Calculated properties

Ag3Cd [P63/mmc], (0001) surface, 4.7 Å film by GGA-PBE → electronic density of states near the Fermi level (within about 0.2 eV) 0.361 states/eV per atom